First-principles data

[PBE+D3(BJ)] potassium nitrate phase IV (space group Pnma), (010)-oriented surface, 5.3 Å thin film (remark: doubtful: it includes the strain energy of another functional's geometry): E_surf = 0.3 J/m²
[DFT (LDA)] Sn2HfS6 (space group C2/m), freestanding sheet, 2L: mh* (harmonic average over directions) = 0.374 m_e
[MS2] TiMo (space group Cmmm), (010) surface, 13.9 Å film: E_vac − EF = 4.8 eV
[DFT-PBE] rock-salt SrTe (space group Fm-3m), (110) surface, 11.7 Å film (remark: doubtful: it includes the strain energy of another functional's geometry): E_surf = 0.6 J/m²
[DFT-PBEsol] beta-molybdenum disilicide (space group P6222), point defect Sn_Mo, 1 out of 9: substitution energy = 6.5 eV
[DFT (r2SCAN)] hcp Ag (space group P63/mmc), (0001) surface, 7.1 Å film: DOS within ~0.2 eV of EF = 0.285 states/eV per atom
[SevenNet-0 (machine-learned potential)] Zn6S5Se (space group P3m1), point defect Sb_S (site 3 of 5), 1 out of 20: substitution energy = 2.6 eV
[DFT-PBEsol] PtGe2 (space group Pnnm), (100) surface, 14.4 Å film: E_vac − EF = 4.8 eV
[DFT (LDA)] InAlN2 (space group I-42d), (110) surface, 8.2 Å film: E_surf = 2.1 J/m²
[DFT (r2SCAN)] rutile-type silica, point defect N_O, +1% biaxial strain in the (001) plane, 1/16 doping: M_tot per cell = 1 Bohr magnetons, largest local spin magnetic moment μ_spin = 0.597 Bohr magnetons
[optB88-vdW] MoNbSe4 (space group P-3m1), neutral point defect V_Se (site 3 of 4), 36 atoms per supercell, pure elements as reference (remark: doubtful: it includes the strain energy of another functional's geometry): ΔEf = 2.4 eV
[MACE-MPA-0 (machine-learned potential)] SRO (space group Cmcm), neutral point defect H_i, 30 atoms per supercell, pure elements as reference: ΔEf = -0.3 eV
[r2SCAN+D3(BJ)] Ga3PAs2 (space group P3m1), (11-20)-oriented surface, 5.9 Å thin film: conduction band minimum below the vacuum level = 4.9 eV
[PW91] orthorhombic NaO4Cl, (001)-oriented surface, 3.6 Å thin film (remark: doubtful: it includes the strain energy of another functional's geometry): E_surf = 0.2 J/m²
[DFT (r2SCAN)] GaBP2 (space group R3m), (11-20)-oriented surface, 7.1 Å thin film: calculated smallest valence-to-conduction band gap at the same k-point = 1.307 eV
[DFT-PBEsol] WHfN2 (space group P-6m2), point defect Sn_W, 1 out of 9: lattice parameter a = 2.939 angstrom, cell parameter along the c axis = 5.833 angstrom, average nearest-neighbor distance at the 6-coordinate dopant site = 2.271 angstrom, atomic volume change ΔΩ/Ω0 = 1.125 %